crystal & symmetry & theory & volume [Å3/atom] \\
\hline
B₃Li₃O₁₂Te₂ & Ia-3d & r²SCAN & 8.7 \\
C₅Si₂ & Pna2₁ & r²SCAN & 12.3 \\
B₆NbSc₃ & Amm2 & r²SCAN & 10.9 \\
SbTe₄ & R-3m & rev-vdW-DF2 & 32.1 \\